When the reaction O-SiHMe2* + H2O → O-SiMe2(OH)* + H2 (co-reactant's ligand exchange; following O-H* + SiH2Me2 → O-SiHMe2* + H2; the grafted Si is bonded to one O of the surface) on amorphous SiO$_{2}$ surface with an OH density of 4.1 nm⁻² (1.45 nm² simulation cell) is calculated with transition-state theory on RPBE//r2SCAN+rVV10 (remark: r2SCAN+rVV10 missed its lab check on barriers; one patch of a glass that a learned potential made), the log10(rate/s⁻¹) per free site from the gas at 1 Torr, 100 °C is -19.5, the log10(rate/s⁻¹) per free site from the gas at 1 Torr, 200 °C is -15.3, the log10(rate/s⁻¹) per free site from the gas at 1 Torr, 300 °C is -12.5, the log10(rate/s⁻¹) per free site from the gas at 1 Torr, 400 °C is -10.6, the common logarithm of the rate constant in s⁻¹ for the adsorbed reactant to cross the barrier at 100 °C is -12.0 and the common logarithm of the rate constant in s⁻¹ for the adsorbed reactant to cross the barrier at 200 °C is -7.3.
We ran transition-state theory on HSE06-D3(BJ)//r2SCAN+rVV10 on the etch step (*Si)2(*SiCl)SnCl + HCl(g) → (*Si)(*SiCl)SnCl2 + *SiH (HCl breaking the Sn-Si back bond; Sn in place of the reacting Si atom) on Si(100)-2×1 with the dangling bond of every dimer atom saturated by one Cl (lateral cell size: 1.18 nm²) (remark: r2SCAN+rVV10 missed its lab check on barriers; a higher saddle may lie on the way; a lower path may exist) and found that its log10(r/s⁻¹) for barrier crossing per vacant site from the gas at 1 Torr and 25 °C is -21.9, its log10(r/s⁻¹) for barrier crossing per vacant site from the gas at 1 Torr and 250 °C is -11.3, its log10(r/s⁻¹) for barrier crossing per vacant site from the gas at 1 Torr and 600 °C is -5.5, its log10 of the rate constant in s⁻¹ for passage from the adsorbed state through the TS at 25 °C is -15.8 and its log10 of the rate constant in s⁻¹ for passage from the adsorbed state through the TS at 250 °C is -4.1.
When the etch step (*N)2(*NH)HfF + H2O(g) → (*N)2HfF(OH)···*NH2 (H2O adding across the Hf-N back bond (to *NH); Hf in place of the reacting Si atom; the site also has a dative bond to *NH) on β-Si3N4(0001) with 6.0 NH2 and 6.0 NH per nm² (1.50 nm² cell) is calculated with transition-state theory on r2SCAN+rVV10 (remark: this method missed its lab check on barriers), the log10(r/s⁻¹) for barrier crossing per vacant site from the gas at 1 Torr and 250 °C is 4.7, the log10(r/s⁻¹) for barrier crossing per vacant site from the gas at 1 Torr and 600 °C is 3.5, the log10 of the rate constant in s⁻¹ for passage from the adsorbed state through the TS at 25 °C is 6.4, the log10 of the rate constant in s⁻¹ for passage from the adsorbed state through the TS at 250 °C is 9.3 and the log10 of the rate constant in s⁻¹ for passage from the adsorbed state through the TS at 600 °C is 10.9.
When the reaction SiH3CH3(g) → SiH2CH3* + H* (dissociative adsorption; SiH2CH3 goes to the Ge atom and H to the Si atom) at two neighbouring rebonded atoms at a step's foot (bare Si and bare Ge) on otherwise H-covered Si(001)-(2×1) with SB steps (rebonded) (4.73 nm² simulation cell) is calculated with transition-state theory on HSE06-D3(BJ)//r2SCAN+rVV10 (remark: r2SCAN+rVV10 missed its lab check on barriers), the log10(rate/s⁻¹) per free site from the gas at 1 Torr, 400 °C is 4.7, the log10(rate/s⁻¹) per free site from the gas at 1 Torr, 600 °C is 4.1, the log10(rate/s⁻¹) per free site from the gas at 1 Torr, 800 °C is 3.8, the log10(rate/s⁻¹) per free site from the gas at 1 Torr, 1000 °C is 3.6, the common logarithm of the rate constant in s⁻¹ for the adsorbed reactant to cross the barrier at 400 °C is 10.4 and the common logarithm of the rate constant in s⁻¹ for the adsorbed reactant to cross the barrier at 600 °C is 10.9.
When the reaction C2H2(g) → C2H2* (addition to dangling bonds; one C atom bonds to each site) at two neighbouring atoms of a step's edge (bare C and bare C) on otherwise H-covered 4H-SiC(0001) with bilayer steps (2.62 nm² cell) is calculated with transition-state theory on ωB97M-V//r2SCAN+rVV10 (remark: r2SCAN+rVV10 missed its lab check on barriers; a spin crossing wasn't calculated), the log10(rate/s⁻¹) per free site from the gas at 1 Torr, 1100 °C is 2.4, the log10(rate/s⁻¹) per free site from the gas at 1 Torr, 1350 °C is 2.7 and the log10(rate/s⁻¹) per free site from the gas at 1 Torr, 1600 °C is 2.9.
When the etch step *AlCl + HCl(g) → *AlCl-Cl + H (on 1 O) (HCl splitting its H-Cl bond; once the site has reacted with 1 HCl) on bare (0001) face of alpha-phase Al$_{2}$O$_{3}$ (in-plane supercell area: 1.37 nm2) is calculated with transition-state theory on r2SCAN+rVV10 (remark: not checked against measurements; a barrierless path may exist), the log10(rate/s⁻¹) per free site, from the gas at 1 Torr and 250 °C is 3.0, the log10(rate/s⁻¹) per free site, from the gas at 1 Torr and 600 °C is 2.7, the lg(k/s⁻¹) at 25 °C, reactant already adsorbed is -1.2, the lg(k/s⁻¹) at 250 °C, reactant already adsorbed is 4.6 and the lg(k/s⁻¹) at 600 °C, reactant already adsorbed is 7.6.
When the reaction Ge2H6(g) → GeH3* + GeH3* (dissociative adsorption; the two halves go to facing atoms of two dimer rows) at whichever two nearby dimer atoms give the lowest path (bare Ge and bare Ge) on clean Ge(001)-2×1, strained by −1.5% in its plane (2.48 nm² cell) is calculated with transition-state theory on RPBE//r2SCAN+rVV10 (remark: r2SCAN+rVV10 missed its lab check on barriers; a lower path may exist), the log10(rate/s⁻¹) per free site from the gas at 1 Torr, 300 °C is -8.0, the log10(rate/s⁻¹) per free site from the gas at 1 Torr, 400 °C is -6.6 and the log10(rate/s⁻¹) per free site from the gas at 1 Torr, 500 °C is -5.5.